Calculations on ZrPd5Ga2 (I4/mmm) with DFT-r2SCAN yield an electron occupation of the 4d subshell per zirconium atom of 2.7, an occupied Zr 4d band centre relative to EF of -3.39 eV, an electron occupation of the 4d subshell per palladium atom of 9.3, an occupied Pd 4d band centre relative to EF of -3.76 eV, an electron occupation of the 4s subshell per gallium atom of 1.0 and an occupied Ga 4s band centre relative to EF of -7.70 eV.